Computed values

We ran DFT (PBEsol) on a Na₃LaCl₆(112̄0) slab [R3̄, No. 148] (14.0 Å thick layer) and found that its calculated lowest direct band-gap energy E_dir is 3.841 eV.
We ran DFT (r2SCAN) on the (100) surface of K2CuNbS4 [Fddd] (5.5 Å film) and found that its calculated lowest direct band-gap energy E_dir is 0.695 eV.